DFT results

Formula & System & Method & Remark & Result \\
\hline
interstitially dissolved carbon at the asymmetric 70° boundary between (10 $\bar{6}$ $\bar{4}$ 1) and (8 $\bar{6}$ $\bar{2}$ $\bar{9}$) facing planes in hcp ruthenium & site ranked 9 of 94 from the most stable by a learned potential, 0.99 solute atoms per nm² & LAK + Landauer transport & the same calculation in r2SCAN missed its lab check on pure metals' clean boundaries & additional specific resistance due to the solute 0.012 fΩ m²; resistance-area product 0.777 fΩ m²; mean probability of electron backscattering into the (10 $\bar{6}$ $\bar{4}$ 1) grain for incidence from that grain 52.3 %; mean probability of electron backscattering into the (8 $\bar{6}$ $\bar{2}$ $\bar{9}$) grain for incidence from that grain 58.0 %; Landauer conductance divided by cross-sectional area 0.7090 ×10¹⁵ S/m² \\
W at the Σ5 (310)[001] symmetric tilt grain boundary in fcc Cu & substituting for Cu, 2.47 solute atoms per nm² & PBEsol + Landauer transport & the same calculation in r2SCAN missed its lab check on pure metals' clean boundaries; may not be converged & additional specific resistance due to the solute 0.484 fΩ m²; resistance-area product 0.635 fΩ m²; average reflection probability R 42.2 %; Landauer conductance divided by cross-sectional area 0.6640 ×10¹⁵ S/m² \\
fcc Rh Σ5 (210)[001] symmetric tilt grain boundary with C segregant & interstitial, 1.24 solute atoms per nm² & LAK + Landauer transport & the same calculation in r2SCAN missed its lab check on pure metals' clean boundaries; may not be converged & additional specific resistance due to the solute 0.023 fΩ m²; resistance-area product 0.325 fΩ m²; average reflection probability R 43.6 %; Landauer conductance divided by cross-sectional area 1.339 ×10¹⁵ S/m² \\
interstitial N at the Σ5 (210)[001] symmetric tilt grain boundary in L12 Al3Sc & 0.89 solute atoms per nm² & PBEsol + Landauer transport & the same calculation in r2SCAN missed its lab check on pure metals' clean boundaries; may not be converged & additional specific resistance due to the solute 0.050 fΩ m²; resistance-area product 1.53 fΩ m²; average reflection probability R 46.9 %; Landauer conductance divided by cross-sectional area 0.3070 ×10¹⁵ S/m² \\
Σ3 (111)[1$\bar{1}$0] symmetric tilt grain boundary of CsCl-structured RuAl with substitutional Cl on Ru sites & 6.49 solute atoms per nm² & r2SCAN + Landauer transport & this method missed its lab check on pure metals' clean boundaries; the solute changed the boundary's structure; may not be converged & additional specific resistance due to the solute 2.21 fΩ m²; resistance-area product 3.72 fΩ m²; average reflection probability R 83.8 %; Landauer conductance divided by cross-sectional area 0.2255 ×10¹⁵ S/m² \\
P impurity at the fcc Ir Σ9 (221)[1$\bar{1}$0] symmetric tilt GB & interstitial, 2.25 solute atoms per nm² & PBEsol + Landauer transport & the same calculation in r2SCAN missed its lab check on pure metals' clean boundaries; may not be converged & additional specific resistance due to the solute 0.060 fΩ m²; resistance-area product 0.671 fΩ m²; average reflection probability R 57.0 %; Landauer conductance divided by cross-sectional area 0.8500 ×10¹⁵ S/m² \\
Ru at the Σ5 symmetric tilt GB in bcc Mo with boundary plane (210) and tilt axis [001] & substituting for Mo, 1.13 solute atoms per nm² & r2SCAN + Landauer transport & this method missed its lab check on pure metals' clean boundaries; may not be converged & additional specific resistance due to the solute -0.007 fΩ m²; resistance-area product 0.939 fΩ m²; average reflection probability R 53.2 %; Landauer conductance divided by cross-sectional area 0.5669 ×10¹⁵ S/m² \\
substitutional Ag on the Ni site at the Σ5(310)[001] symmetric tilt grain boundary of CsCl-type NiAl & 3.86 solute atoms per nm² & r2SCAN + Landauer transport & this method missed its lab check on pure metals' clean boundaries; may not be converged & additional specific resistance due to the solute 0.137 fΩ m²; resistance-area product 0.711 fΩ m²; average reflection probability R 41.6 %; Landauer conductance divided by cross-sectional area 0.5845 ×10¹⁵ S/m² \\
MnP-type NiSi (101) twin boundary with Cl in place of Ni & 0.99 solute atoms per nm² & r2SCAN + Landauer transport & this method missed its lab check on pure metals' clean boundaries; a lower structure may exist; may not be converged & additional specific resistance due to the solute -0.030 fΩ m²; resistance-area product 1.64 fΩ m²; average reflection probability R 50.6 %; Landauer conductance divided by cross-sectional area 0.3082 ×10¹⁵ S/m² \\
Co segregated to the Σ3 (111)[1$\bar{1}$0] symmetric tilt GB in body-centred cubic W & interstitial, 1.44 solute atoms per nm² & PBEsol + Landauer transport & the same calculation in r2SCAN missed its lab check on pure metals' clean boundaries; may not be converged & additional specific resistance due to the solute -0.3 fΩ m²; resistance-area product 1.11 fΩ m²; average reflection probability R 50.7 %; Landauer conductance divided by cross-sectional area 0.4578 ×10¹⁵ S/m² \\
Si substituting for Al at the (211) twin boundary in θ-CuAl2 & 1.36 solute atoms per nm² & PBEsol + Landauer transport & the same calculation in r2SCAN missed its lab check on pure metals' clean boundaries; may include another fault beside the boundary; may not be converged & additional specific resistance due to the solute 0.029 fΩ m²; resistance-area product 0.895 fΩ m²; average reflection probability R 46.9 %; Landauer conductance divided by cross-sectional area 0.5239 ×10¹⁵ S/m² \\